Simulation summary

When a near-interface Ga dangling bond (3 × N back bonds) with SH added, SiO2 on polar GaN faces (0.6 Å into the GaN from interface 1, the Ga face, (0001), of GaN against SiO2) is calculated with HISS (remark: one site in one model; shallow levels aren't counted; a lower structure may be missing; the passivant also bonds to other atoms; a nearby site is lower; a lower state of another sort isn't counted; its depth differs with its charge), the q(EF = E_VBM), GaN is 2 e and the stable charge state for the Fermi level at the GaN conduction band minimum is 0.00 e.